DFT results

r2SCAN on HSE06 geometries gives a chromium substitutional on tin (Cr_Sn) in rutile SnO₂ (P4₂/mnm, no. 136) (charge +1, spin 1/2, about D2h symmetry, nucleus: Sn with 6 O at 2.05 to 2.14 Å, 3.72 Å from the atom with the most spin, mean of 4 alike) (remark: the ground state is unsure; the isotropic part lacks core polarization) an isotropic component of the tin-119 hyperfine tensor of -77.1 MHz and an axial component b of the tin-119 hyperfine tensor (A∥ = A_iso + 2b) of -3.30 MHz.